First-principles data

According to r2SCAN, FeVSb [F-43m] (remark: doubtful: a missing or small moment may come from starting with too little spin, or none) has a hole effective mass (harmonic mean over directions) of 1.042 m_e, a VRH shear modulus G of 69.01 GPa, a Young's modulus (Voigt–Reuss–Hill average) of 183.1 GPa, an elastic modulus C11 of 314.4 GPa and an elastic modulus C12 of 106.4 GPa.